DFT results

Task: estimate the HSE06 on r2SCAN geometries result for a Ga atom (bonded to 4 O; 4.00 Å from the defect) at an O vacancy holding two H (charge 0; as two H on metals; the missing O was bonded to 2 Ga and 1 Zn; nearest metals Ga at 1.9 Å, Ga at 2.0 Å, Zn at 2.2 Å, Ga at 3.1 Å and Ga at 3.2 Å) in amorphous indium gallium zinc oxide with an atomic ratio of In:Ga:Zn = 1:3:2 (remark: such values missed their lab check; a learned potential made the glass).
Answer: ⁷¹Ga quadrupolar coupling constant C_Q -13.8 MHz

Task: estimate the r²SCAN result for the hydrogen–vacancy complex (H<sub>i</sub>–Va<sub>O</sub>) in Si<sub>2</sub>N<sub>2</sub>O [Cmc2<sub>1</sub>, no. 36] (charge +1, Cs symmetry, local vibrational mode: the highest of 2) (remark: the H fills the vacancy).
Answer: mode kinetic energy fraction on the defect H 0.92

Task: estimate the scalar-relativistic MP2 result for an isolated pair of neutral Ti and Lu atoms (lowest electronic state found, relative to the separate atoms) (remark: not checked against measurements).
Answer: interaction energy at a separation of 1.1 Å 76.38 eV, interaction energy at a separation of 1.2 Å 47.54 eV, interaction energy at a separation of 1.8 Å 1.726 eV and interaction energy at a separation of 2.2 Å -1.089 eV

Q: What does ωB97M-V//PBE0-D3(BJ) give for the gas-phase reaction TaCl(NH2)4 → TaCl(NH2)3 + NH2 (remark: not checked against measurements)?
A: The bond dissociation enthalpy at 298 K is 359.0 kJ mol⁻¹, the reaction Gibbs energy, Δ<sub>r</sub>G, at T = 298 K and p = 1 bar is 305 kJ mol⁻¹, the reaction Gibbs energy, Δ<sub>r</sub>G, at T = 500 K and p = 1 bar is 269 kJ mol⁻¹ and the reaction Gibbs energy, Δ<sub>r</sub>G, at T = 700 K and p = 1 bar is 233 kJ mol⁻¹.

Task: estimate the RPBE ΔSCF on r2SCAN+rVV10 geometries result for a C atom (in CH3S; bonded to 3 H and S) of reacted MeSH (split into CH3S (on Mo) and H (on Mo)) on Mo(110) surface with a 1/2 ML (2×1) oxygen overlayer in threefold sites (adsorbate coverage of 0.89 per nm²) (remark: not checked against measurements; other products may be lower).
Answer: core-level C 1s binding-energy shift (relative to C bonded to 3 H and S in gaseous MeSH, after adding the adsorbate-free surface's work function) -2.07 eV

Q: What does optB88-vdW//rev-vdW-DF2 give for SiH<sub>4</sub>* → SiH<sub>3</sub>* + H* on Co-precovered Co/Si-terminated CoSi(100) (20.5 Co/nm²) (supercell area of 1.17 nm²) (remark: the same calculation in rev-vdW-DF2 missed its lab check on clean surfaces' barriers; the barrier may be too low, as DFT didn't follow the whole path)?
A: The apparent activation barrier, referenced to the gas-phase reactant is -1.59 eV.

Q: What does rev-vdW-DF2 give for an ordered monolayer of the thiol C12H26S (R-SH → RS* + H*, R = dodecyl, H* on a surface anion) on bare (-111)-oriented monoclinic HfO<sub>2</sub> surface (4.58 molecules per square nanometre, with 2 in the computational cell) (remark: protons moved, so the layer isn't quite the equation's product)?
A: The total number of gauche linkages in the tails is 0 per cell, the average number of bonds between adsorbate and surface, N<sub>b</sub> is 1 per molecule and the mean bonding distance between sulfur in the molecule and hafnium in the surface is 2.76 Å.

Q: What does DLPNO-CCSD(T)/CBS//B3LYP-D4 plus ωB97M-V/SMD solvation give for the aqueous Si(OH)<sub>3</sub>-NHBH<sub>2</sub> + F⁻ reaction (Si–N cleavage, SiBN cluster model) (3 additional explicit water molecules, 1 M etchant, associative mechanism) (remark: this method missed its lab check; the change with temperature is unreliable; ωB97M-V's Si-N barriers are far below those from measured etch rates)?
A: The log10(k<sub>Eyring</sub>/s⁻¹) per bond at 80 °C with 1 mol/L etchant is -2.9.